Calculated properties

formula; system; functional; remark; Bader charge of O (ground state) [e]
aminated monoclinic HfO2(001) slab with 3.8 NH2 and 3.8 OH per nm², both in bridge sites; "O atom (in C7H5CoO2; bonded to C, and to 2 Hf of the surface) of reacted CoCp(CO)2 (turned into C7H7CoNO2 (with NH2 from the slab, on Hf)), surface concentration Γ = 0.95 nm⁻²"; r2SCAN on r2SCAN+rVV10 geometries; "the surface is metastable, as it has a lower form; other products may be lower"; -1.29